First-principles data

When Hf2MgN in R3m is calculated with MACE-MPA-0 (machine-learned potential), the lowest optical phonon at the zone centre (negative if imaginary) is 83.57 cm⁻¹.
We ran PET-MAD-S 1.6 (machine-learned potential) on Al3Zn3Zr2 in Pmmm and found that its lowest optical phonon at the zone centre (negative if imaginary) is 104.5 cm⁻¹.
We ran optB88-vdW on ReSTe in P6_3mc and found that its lowest optical phonon at the zone centre (negative if imaginary) is 25.54 cm⁻¹.
We ran PET-MAD-S 1.6 (machine-learned potential) on GaBSi4Sb2 in I-4 and found that its lowest optical phonon at the zone centre (negative if imaginary) is 106.6 cm⁻¹.